Calculated properties

* tetragonal Ra-Cr-Bi compound RaCr₂Bi₂ (I4/mmm), at 1 gigapascals: DFT-PBEsol density of states within about 0.2 eV of the Fermi energy 0.605 states/eV per atom, largest local magnetic moment (spin contribution) 3.431 μ_B
* tetragonal Cs₃RbS₂ (cesium rubidium sulfide) (P-4m2): hybrid DFT (HSE06) CBM effective mass 0.36 m_0
* orthorhombic Co-Pt-Pd-Ni compound Co₃Pt₂PdNi₂ (Pmmm): DFT (LDA) density of states within about 0.2 eV of the Fermi energy 1.251 states/eV per atom, spin polarization P close to the Fermi level -68.88 %, largest local magnetic moment (spin contribution) 1.900 μ_B
* Rh (Fm-3m), -2% biaxial strain in the (110) plane: hybrid DFT (HSE06) calculated Eg 0.0 eV [experimental value: unstrained Rh (Fm-3m): band gap 0 eV (a metal, no gap)]